Calculated properties

[r2SCAN] Mg1 N2 Sn1 in P4/mmm: volume = 11 Å³/atom
[HSE06] Br6 Ge1 Pb1 in R-3: calculated least direct gap = 2.04 eV
[r2SCAN] NiAs-type PtSb in P63/mmc: bulk modulus = 137 GPa
[r2SCAN] B2 Be1 V2 in Immm: shear modulus = 229 GPa, Young's modulus = 528 GPa
[r2SCAN] Au2 Bi3 Pd1 in R3m: bulk modulus = 83 GPa
[r²SCAN+rVV10] Hg1 O2 Tl2 in P-3m1: density = 9.57 g/cm³, energy above competing phases = 36 meV/atom, cohesive energy = 2.83 eV/atom
[PBE] DyBi2O4Br in P4/mmm: density = 8.38 g/cm³, energy above competing phases = -54 meV/atom
[r²SCAN+U] AgFeF5 in C2/m: largest atomic moment = 4.05 μB, magnetisation = 0.00 T, lead of parallel spins over the best other order = -179 meV per magnetic atom